DFT results

Crystal & Space group & Case & Functional & Remark & Result \\
\hline
α-cristobalite SiO$_2$ (101) with silanol number α$_{OH}$ = 4.9 nm⁻² (single silanols) & - & O atom (in C2H5Cl2HfO2; bonded to H, C and Hf) of the adsorbed product of the step O-HfCl3* + glycol → O-HfCl2(OCH2CH2OH)* + HCl (earlier: HfCl4 binds at O-H and loses Cl as HCl), adsorbed at an areal density of 0.61/nm² & PBEsol ΔSCF on r2SCAN+rVV10 geometries & not checked against measurements; the product may have lower forms & core-level O 1s binding-energy shift (relative to O bonded to H and C in gaseous glycol, a mean over 2 such atoms) 1.27 eV \\
C & Fd-3m, no. 227 & S–Mg defect pair (S$_{\mathrm{C}}$–Mg$_{\mathrm{C}}$), charge -1, spin 1/2, about Cs symmetry, nucleus: C with 3 C at 1.52 to 1.54 Å and 1 S at 1.71 Å, 1.71 Å from the atom with the most spin, mean of 2 alike & DD-PBE0 on HSE06 geometries & this charge is never the stable one; probably depends on the cell's size & isotropic ¹³C hyperfine coupling constant 31.9 MHz; dipolar ¹³C hyperfine coupling constant T (A∥ = a$_{iso}$ + 2T) 0.97 MHz; local spin population from Voronoi analysis 0.020 electrons \\
amorphous SiO2 on amorphous InGaZnO4 & - & O atom (bonded to 1 Ga at 1.89 Å, 1 Zn at 2.07 Å and 1 In at 2.07 Å; 2.8 Å from the defect's centre; 2.5 Å into the amorphous InGaZnO4 from the interface) at an O vacancy with added N (charge -1; at the interface) in a stack & HSE06 ΔSCF & atoms' shifts narrowly missed their lab check; one small model of the interface; includes a wider rearrangement of the stack & O 1s binding energy shift relative to the average inside the defect-free amorphous InGaZnO$_4$ -0.72 eV \\
t-HfO$_2$ & - & K interstitial (K$_{\mathrm{i}}$) & r²SCAN & this charge state isn't settled & closest potassium–oxygen distance, charge state +1 2.32 angstrom; closest potassium–oxygen distance, charge state 0 2.33 angstrom; closest potassium–oxygen distance, charge state -1 2.40 angstrom; closest potassium–oxygen distance, charge state -2 2.37 angstrom \\
bare AlN(10-10) surface & - & Si atom (in H4Si2; bonded to 2 H and Si, and to N of the surface; one of 2 alike) of reacted Si2H6 (split into H4Si2 (on N) and 2 × H (on Al)), adsorbed at an areal density of 1.08/nm² & PBEsol ΔSCF on r2SCAN+rVV10 geometries & not checked against measurements; other products may be lower & Si 2p3/2 binding energy minus that of Si bonded to 3 H and Si in gaseous Si$_2$H$_6$ -0.47 eV \\
wurtzite GaN & P63mc & Be on Ga's site next to P on N's site, charge 0, Cs symmetry, local vibrational mode: the 3rd highest of 6, mostly of atoms other than the defect's Be, in a phonon gap & PBEsol at r2SCAN's lattice & its lab check passed, but had no case like this & mode frequency (harmonic) 431 cm^-1 \\
4H-SiC & P6$_3$mc, no. 186 & O–Cl defect pair (O$_{\mathrm{i}}$–Cl$_{\mathrm{C}}$), 4H polytype, charge -1, on the C site with 4 Si at 1.89 Å, atom: O with 3 Si at 1.69 to 1.95 Å, part of the defect & r2SCAN ΔSCF & such values missed their lab check & O 1s binding energy minus that of oxygen substituting for carbon in charge state +2 -3.83 eV; initial-state component of the O 1s XPS chemical shift, referenced to oxygen substituting for carbon in the +2 charge state -4.54 eV; core-hole screening contribution to the O 1s binding-energy shift with respect to substitutional O_C with charge +2 0.71 eV \\
hydroxylated (-111)-oriented monoclinic ZrO$_2$ surface with 4.5 × 10¹⁴ bridging OH/cm² & - & band of the bend of OH bonded to Hf and two Zr (the lower in wavenumber of 2 such; one mode per cell) at the reacting site before the step O-HfCl3* + H2O → O-HfCl2(OH)* + HCl (earlier: HfCl4 binds at O-H and loses Cl as HCl), 1.3 nm² supercell & GGA-PBEsol & not checked against measurements & IR band intensity per simulation cell (electric field along the surface normal) 14 km/mol \\
a-In–Ga–Zn–O with cation ratio In:Ga:Zn = 4:2:3 & - & In atom (with a share of the trapped electrons; neighbours O at 2.10, 2.22, 2.24, 2.37 and 2.45 Å; nearest metal In at 2.82 Å; 2.13 Å from the defect) at an O vacancy holding one H (charge -1; as H on metal; the missing O was bonded to 2 In and 2 Zn; nearest metals In at 1.7 Å, In at 2.1 Å, Zn at 2.3 Å, Zn at 2.3 Å and In at 3.2 Å) & HSE06 ΔSCF on r2SCAN geometries & not checked against measurements; a learned potential made the glass; metals trap two of the electrons, and in HSE06 such forms are almost never as stable as charge +1; without the cell's charged background, about 0.2 eV higher per unit of positive charge & In 3d chemical shift in binding energy, referenced to the average of all In sites in the defect-free film -0.26 eV \\
alpha-Al$_2$O$_3$ & - & Ag interstitial (Ag$_{\mathrm{i}}$), charge 0, spin 1/2, about C3 symmetry, nucleus: Ag with 2 Al at 2.17 to 2.41 Å and 6 O at 2.22 to 2.27 Å, part of the defect, 2.17 Å from the atom with the most spin & r2SCAN on HSE06 geometries & this charge is never the stable one & local spin population from Voronoi analysis 0.178 electrons \\
a-In–Ga–Zn–O with cation ratio In:Ga:Zn = 5:1:6 & - & O atom (bonded to 2 In and 1 Ga; to 3 In and 1 Ga without the defect; 3.43 Å from the defect) at interstitial H (charge -1; as a hydroxyl; nearest metals Zn at 2.6 Å, In at 2.7 Å, Ga at 2.8 Å, Zn at 2.8 Å and In at 2.8 Å) & r²SCAN & not checked against measurements; a learned potential made the glass; it may ionize in a larger cell; metals trap two of the electrons, and in HSE06 such forms are almost never as stable as charge +1; without the cell's charged background, about 0.2 eV higher per unit of positive charge; with the core hole its sign may differ & initial-state contribution to the O 1s binding energy shift from the average over O atoms in the defect-free film 0.06 eV; change in the atom's initial-state O 1s binding energy on introducing the defect -0.33 eV \\
reaction Mo(PhMe)2* → Mo(cyclo[C(CH2)CHCHCHCHCH])(PhMe)* + H* on Mo(110) precovered with 9.1 O per nm² & - & 1.75 nm² surface supercell & harmonic transition-state theory on rev-vdW-DF2 & this method missed its lab check on clean surfaces' barriers; the barrier may be too high, as the path starts above the reactants' lowest state; the layer rearranges into a higher form than its reference, and a lower one may exist & lg(k$_{rev}$/s⁻¹) at 300 °C, site-normalised, unit coverages -9.1 \\